With B3LYP-D4/C-PCM, we obtain for Si-O bond breaking by F⁻(aq) in SiO2 modeled as a SiF3-OSi(OH)3 cluster (1 further explicit water, etchant at 1 mol/L, associative path) (remark: this method missed its lab check; with so few waters the barrier may be far off) a ΔG at 25 °C from the lower to the upper of the two points defining the ωB97M-V barrier of 85.4 kJ mol⁻¹. With B3LYP-D4/C-PCM, we obtain for the cleavage of the Si–C bond in SiF3-CH2SiH3 (model cluster for SiC or SiCO) by aqueous NH2O⁻ (3 further explicit waters, etchant at 1 mol/L, associative path) (remark: this method missed its lab check) a ΔG at 25 °C from the lower to the upper of the two points defining the ωB97M-V barrier of 138.3 kJ mol⁻¹. With B3LYP-D4/C-PCM, we obtain for the aqueous cleavage of the Si-O bond of Si(OH)2F-OSi(OH)3 (a cluster model of SiO2) by HF (6 further explicit waters, etchant at 1 mol/L, associative path) (remark: this method missed its lab check) a ΔG at 25 °C from the lower to the upper of the two points defining the ωB97M-V barrier of 30.8 kJ mol⁻¹. Calculations on the aqueous cleavage of the Si-O bond of Si(OH)2-O in the ring Si(OH)2O(SiH2O) (a cluster model of strained SiO2) by OH⁻ with N(CH3)4⁺ (3 further explicit waters, etchant at 1 mol/L, its parts already together, associative path) with B3LYP-D4/C-PCM (remark: this method missed its lab check) yield a ΔG at 25 °C from the lower to the upper of the two points defining the ωB97M-V barrier of 46.6 kJ mol⁻¹. Calculations on the splitting of the Si–Si bond of the Si model cluster SiH3-SiH3 on reaction with the OH⁻ anion under aqueous conditions (2 further explicit waters, etchant at 1 mol/L, associative path) with B3LYP-D4/C-PCM (remark: this method missed its lab check) yield a ΔG at 25 °C from the lower to the upper of the two points defining the ωB97M-V barrier of 45.9 kJ mol⁻¹. Calculations on the NH3-assisted hydrolysis of the Si–Si bond in the silicon cluster model SiH(OH)2-SiH3 in aqueous solution (3 further explicit waters, etchant at 1 mol/L, associative path) with B3LYP-D4/C-PCM (remark: this method missed its lab check) yield a ΔG at 25 °C from the lower to the upper of the two points defining the ωB97M-V barrier of 60.9 kJ mol⁻¹. With B3LYP-D4/C-PCM, we obtain for the aqueous cleavage of the Ti-O bond of Ti(OH)3-OTi(OH)3 (a cluster model of TiO2) by HF2⁻ (4 further explicit waters, etchant at 1 mol/L, a path on which the metal first binds the new group) (remark: this method missed its lab check; the metal has fewer neighbors than in many solids, so may react far more easily than its film; the metal may hold too few waters; ωB97M-V's barriers on metals are below measured ones; forms with a further bridge, which can be much lower, were left out) a ΔG at 25 °C from the lower to the upper of the two points defining the ωB97M-V barrier of 38.2 kJ mol⁻¹. Calculations on the wet-etch cleavage of the Si–O linkage of the Si cluster SiH2(SiH3)–OH by water in aqueous medium (3 further explicit waters, in pure water, associative path) with B3LYP-D4/C-PCM (remark: this method missed its lab check) yield a ΔG at 25 °C from the lower to the upper of the two points defining the ωB97M-V barrier of 101.4 kJ mol⁻¹. Calculations on the aqueous cleavage of the Si-O bond of Si(CH=CH2)(CH3)2-OSiH3 (a cluster model of a silylated oxide or low-k film) by HF with H3O⁺ (3 further explicit waters, etchant at 1 mol/L, its parts already together, direct path with no adduct) with B3LYP-D4/C-PCM (remark: this method missed its lab check) yield a ΔG at 25 °C from the lower to the upper of the two points defining the ωB97M-V barrier of 90.8 kJ mol⁻¹. With B3LYP-D4/C-PCM, we obtain for Ge–Si bond cleavage in Ge(SiH3)(OH)2-SiH3 (a cluster model of SiGe) by OH⁻ in aqueous solution (no further explicit waters, etchant at 1 mol/L, associative path) (remark: this method missed its lab check; with so few waters the barrier may be far off; ωB97M-V's barriers for Ge and SiGe are far above those from measured etch rates) a ΔG at 25 °C from the lower to the upper of the two points defining the ωB97M-V barrier of 65.9 kJ mol⁻¹. Calculations on Ti–O bond cleavage in Ti(OH)3-OTi(OH)3 (a cluster model of TiO2) by OH⁻ in aqueous solution (1 further explicit water, etchant at 1 mol/L, hydrolysis) with B3LYP-D4/C-PCM (remark: this method missed its lab check; the metal has fewer neighbors than in many solids, so may react far more easily than its film; the metal may hold too few waters; with so few waters the barrier may be far off; ωB97M-V's barriers on metals are below measured ones; forms with a further bridge, which can be much lower, were left out) yield a ΔG at 25 °C from the lower to the upper of the two points defining the ωB97M-V barrier of 40.7 kJ mol⁻¹. With B3LYP-D4/C-PCM, we obtain for the oxidation reaction between H2SO5(aq) and the silicon-carbon bond of Si(OSiH3)(OH)2-CH3 (cluster representation of a low-permittivity organosilicate) (3 further explicit waters, etchant at 1 mol/L, its parts already together, multistep oxidation) (remark: this method missed its lab check) a ΔG at 25 °C from the lower to the upper of the two points defining the ωB97M-V barrier of 127.5 kJ mol⁻¹. With B3LYP-D4/C-PCM, we obtain for oxidation of the Si-H bond of Si(SiH3)(OH)2-H by H2O2 in NH3-containing aqueous solution, Si(SiH3)(OH)2-H modelling Si (3 further explicit waters, etchant at 1 mol/L, its parts already together, multistep oxidation) (remark: this method missed its lab check) a ΔG at 25 °C from the lower to the upper of the two points defining the ωB97M-V barrier of 63.5 kJ mol⁻¹. With B3LYP-D4/C-PCM, we obtain for aqueous-phase scission of the tin–oxygen bond in Sn(OH)3-OSn(OH)3 (a molecular model for SnO2) by HF (6 further explicit waters, etchant at 1 mol/L, a path on which the metal first binds the new group) (remark: this method missed its lab check; the vibrations don't confirm a saddle; the metal has fewer neighbors than in many solids, so may react far more easily than its film; the metal may hold too few waters; ωB97M-V's barriers on metals are below measured ones; forms with a further bridge, which can be much lower, were left out) a ΔG at 25 °C from the lower to the upper of the two points defining the ωB97M-V barrier of 52.5 kJ mol⁻¹. Calculations on the aqueous cleavage of the Ti-N bond of Ti(OH)3-NHTi(OH)3 (a cluster model of the oxidised surface of a nitride of Ti) by water (helped by NH3) (3 further explicit waters, etchant at 1 mol/L, hydrolysis) with B3LYP-D4/C-PCM (remark: this method missed its lab check; the metal has fewer neighbors than in many solids, so may react far more easily than its film; the metal may hold too few waters; ωB97M-V's barriers on metals are below measured ones; forms with a further bridge, which can be much lower, were left out) yield a ΔG at 25 °C from the lower to the upper of the two points defining the ωB97M-V barrier of 25.0 kJ mol⁻¹. Calculations on the aqueous cleavage of the Si-O bond of Si(OH)2-O in the ring Si(OH)2O(SiH2O)3 (a cluster model of SiO2) by HF with H3PO4 (3 further explicit waters, etchant at 1 mol/L, its parts already together, associative path) with B3LYP-D4/C-PCM (remark: this method missed its lab check) yield a ΔG at 25 °C from the lower to the upper of the two points defining the ωB97M-V barrier of 54.6 kJ mol⁻¹.